[HSE06 hybrid DFT] HfO2 (Pca2_1), (V_O + Mg_Hf) complex, most stable configuration of each charge state (remark: not checked against measurements): transition level above valence band (0/-1) = 4.50 eV, pressure coefficient of the transition level's height above the valence band (0/-1) = 0 meV/GPa, pressure coefficient of the transition level's depth below the conduction band (0/-1) = 8 meV/GPa